Formula & Case & Method & Remark & Result \\
\hline
β-Si3N4(0001) with 6.0 NH2 and 6.0 NH per nm² & Ga atom (bonded to 3 C, and to N of the surface) of intact adsorbed GaEt3, coverage 0.67 per nm² & r2SCAN+rVV10 & - & smallest bonded Ga–C distance 1.99 Å; longest Ga–C bond length 2.01 Å; Ga(adsorbate)-N(surface) bond distance 2.14 Å; Δz above the uppermost heavy atom of the adsorbate-free surface 2.1 Å \\
(110) surface of molybdenum with a 2×1 superstructure of oxygen in threefold hollows at half-monolayer coverage & Ga atom (bonded to 3 C, and to O of the surface) of intact adsorbed GaMe3, θ = 0.89 nm⁻² & r2SCAN+rVV10 & at best metastable, as a reacted form is lower & smallest bonded Ga–C distance 1.95 Å; longest Ga–C bond length 2.14 Å; Ga(adsorbate)-O(surface) bond distance 2.04 Å; Δz above the uppermost heavy atom of the adsorbate-free surface 1.8 Å \\